First-principles data

* BeSrF4 (Pmmn): LAK (remark: doubtful: it includes the strain energy of another functional's geometry) formation energy -3.92 eV per atom
* CuInO2 (Pna21): SevenNet-l3i5 (machine-learned potential) formation energy -0.94 eV per atom
* ScVSi2 (Pmma): PW91 (remark: doubtful: it includes the strain energy of another functional's geometry) formation energy -0.31 eV per atom
* LaBiAl2O6 (P42/mcm): DFT (PBE) formation energy -2.64 eV per atom
* Hf4CN3 (C2/m), C2/m starting geometry (form 2): DFT-LDA (remark: doubtful: it includes the strain energy of another functional's geometry) formation energy -1.95 eV per atom
* Ga4TeSe3 (P-3m1), P-3m1 chemical order, 17% hetero-pairs: DFT-LDA formation energy -0.47 eV per atom
* Pt2CoIrSi8 (R3m): r²SCAN+rVV10 (remark: doubtful: it includes the strain energy of another functional's geometry) formation energy -0.47 eV per atom
* CdZnO2 (R-3m): DFT-LDA (remark: doubtful: it includes the strain energy of another functional's geometry) formation energy -1.30 eV per atom